Calculated properties

compound & space group & system & theory & electron affinity [eV] \\
\hline
InMoO4 & No. 164 & (01-12) surface, terminated by 2 O, with O beneath, from the bulk band edges & r²SCAN+U & 3.49 \\
ordered Hg0.5Cd0.5S & No. 160 & (01-18) surface, HgCdS2-terminated, with HgCdS2 beneath, from the bulk band edges & r²SCAN+rVV10 & 5.45 \\
glaserite-type Cs3NaMo2O8 & - & (0001) surface, terminated by a half-occupied layer of Cs, with O beneath, from the bulk band edges & HSE06 & 1.36 \\
ZrSiO4 & No. 141 & (101) surface, Zr-terminated, with 2 O beneath, from the bulk band edges & HSE06 & 0.57 \\
Sn2OF5 & No. 12 & (11-1) surface, F-terminated, with SnO beneath, from the bulk band edges & r2SCAN & 6.02 \\
Ba2CoRuO6 & C2/m & (110) surface, ending in half a plane of Co over Ba, from the bulk band edges & r²SCAN+U & 3.12 \\
K6Pb2O5 & No. 2 & (101) surface, KPbO-terminated, with O beneath, from the bulk band edges & HSE06 & 0.96 \\
ordered GaSb0.5P0.5 & No. 122 & (101) surface, Ga-terminated, with P beneath, from the bulk band edges & r2SCAN & 4.01 \\
Ba5B4O10F2 & No. 15 & (100) surface, terminated by a half-occupied layer of Ba, with O beneath, from the bulk band edges & HSE06 & -2.00 \\
Sr6Y2Al4O15 & C2 & (20-1) surface, ending in half a plane of Sr over O, from the bulk band edges & r2SCAN & 0.28 \\
AuRhS2 & R-3m & (11-20) surface, ending in AuRhS2 over AuRhS2, from the bulk band edges & r2SCAN & 4.93 \\
ZnIrF6 & No. 148 & (0001) surface, Zn-terminated, with 3 F beneath, from the bulk band edges & HSE06 & 7.73 \\
AgCd2InS4 & No. 121 & (101) surface, terminated by a half-occupied layer of Ag, with S beneath, from the bulk band edges & r²SCAN+rVV10 & 4.97 \\
CsNaMoO4·2H2O & No. 19 & (001) surface, Na-terminated, with O beneath, from the bulk band edges & r2SCAN & 1.43 \\
K2NiZr2F12·6H2O & P21/c & (100) surface, ending in F over H, from the bulk band edges & HSE06 & 1.36 \\
Rb2HgSnTe4 & No. 121 & (101) surface, terminated by a half-occupied layer of RbSn, with Te beneath, from the bulk band edges & r²SCAN+rVV10 & 3.78 \\